DFT results

InP, boron replacing indium, charge state 0, 1×10²⁰ defects per cm³ by PBEsol (partly with r2SCAN force constants) + T-matrix and Boltzmann transport (remark: the same calculation in r2SCAN missed its lab check) -> thermal conductivity (lattice part, 200 K) 30.8 W/(m·K), thermal conductivity (lattice part, 400 K) 17.4 W/(m·K), thermal conductivity (lattice part, 600 K) 11.9 W/(m·K)
non-crystalline InGaZnO₄, O atom (bonded to 2 In and 2 Ga; 2.44 Å from the defect) at an O vacancy (charge 0; the missing O was bonded to 1 In, 1 Ga and 1 Zn; nearest metals In at 1.8 Å, Zn at 1.9 Å, Ga at 2.3 Å, In at 2.9 Å and In at 3.5 Å) by r2SCAN (remark: not checked against measurements; a learned potential made the glass; with the core hole its sign may differ) -> O 1s binding energy shift in the initial-state approximation, relative to the O mean in the pristine film 0.42 eV, ΔEB(O 1s, initial state) with respect to the same site in the defect-free cell 0.28 eV